Computed values

AlNiLa (space group Pnma)
functional: r²SCAN
Drude plasma frequency: 2.07 eV
r.m.s. Fermi speed: 3.29 ×10⁵ m/s
electrical resistivity times electron MFP: 42.5 ×10⁻¹⁶ Ω m²
lowest free-carrier plasma energy: 1.59 eV
largest intraband plasma frequency: 2.44 eV
figure of merit ρλ along the optimal transport axis: 33.2 ×10⁻¹⁶ Ω m²

PdCuBr₆ (space group C2/m)
functional: r2SCAN+rVV10
formation enthalpy: -0.3 eV per atom

In₁₂Ag₇Ca₂ (space group P6̄)
functional: r²SCAN
average partial charge on calcium by Bader partitioning: 1.44 e
average partial charge on silver by Bader partitioning: -0.64 e
average partial charge on indium by Bader partitioning: 0.14 e

CuGe (space group P6₃/mmc)
functional: r²SCAN
shortest Cu–Cu bond length: 2.44 Å
nearest-neighbour Cu–Ge distance: 2.51 Å

Sr2Ag17 (space group R-3m)
functional: r²SCAN
electric field gradient V_zz at Sr: 1.63 ×10²¹ V/m²
Sr quadrupolar asymmetry parameter η_Q: 0.00
absolute value of eQV_zz/h at the strontium nucleus: 12.0 MHz
max. NQR freq. (Sr): 2.00 MHz

AlGaCo (space group Pnma)
functional: r²SCAN
imaginary part of the dielectric constant due to interband transitions at 0.5 eV: 39
imaginary part of the dielectric constant due to interband transitions at 0.75 eV: 28
imaginary part of the dielectric constant due to interband transitions at 1 eV: 27
imaginary part of the dielectric constant due to interband transitions at 1.25 eV: 25
imaginary part of the dielectric constant due to interband transitions at 1.5 eV: 19
imaginary part of the dielectric constant due to interband transitions at 2 eV: 12

Li₂Mg₂MnFeP₄O₁₆ (space group P1)
functional: r2SCAN+U
average partial charge on lithium by Bader partitioning: 0.91 e
average partial charge on magnesium by Bader partitioning: 1.78 e
average partial charge on manganese by Bader partitioning: 1.93 e
average partial charge on iron by Bader partitioning: 2.02 e
average partial charge on phosphorus by Bader partitioning: 3.87 e
average partial charge on oxygen by Bader partitioning: -1.55 e

Sr2Cu2CoAlO7 (space group Ima2)
functional: r2SCAN+U
nearest-neighbour Al–O distance: 1.82 Å
nearest-neighbour Co–O distance: 1.83 Å
nearest-neighbour Cu–O distance: 1.96 Å
nearest-neighbour Sr–O distance: 2.42 Å